Calculations on SnSi2Ge3(11-20) (P3m1) (8.1 Å film, hydrogen-capped) with GGA-PBEsol yield a conduction band minimum below the vacuum level of 3.4 eV.
With GGA-PBE, we obtain for rock-salt zirconium(III) nitride(110) (Fm-3m) (11.4 Å film) a surface energy γ of 2.6 J m⁻².
With HSE06@PBE, we obtain for a two-dimensional structure of bismuth sulphide (Bi2S3) (R-3m) (1 layer) a conduction band minimum below the vacuum level of 5.1 eV.
Calculations on a sheet of HfSn2STe2Se3 with GGA-PBEsol (remark: doubtful) yield a workfunction of 5.3 eV.
With rev-vdW-DF2, we obtain for a sheet of WMoO6 (Amm2) (3 layers) a cleaving energy of 0.3 J m⁻².
With GGA-PBE, we obtain for intermetallic TaNbW3(110) (I4mm) (6.8 Å film) a near-Fermi-level density of states (DOS, window half-width ≈ 0.2 eV) of 1.069 states/eV per atom.
Calculations on the (10-10) face of cesium indium iodide CsInI2 (P-3m1) (9.0 Å film) with GGA-PBE yield a conduction band minimum below the vacuum level of 2.6 eV.
Calculations on the (100) surface of SiHfO4 (P4/nbm) (7.5 Å film) with r²SCAN yield a conduction band minimum below the vacuum level of 3.3 eV.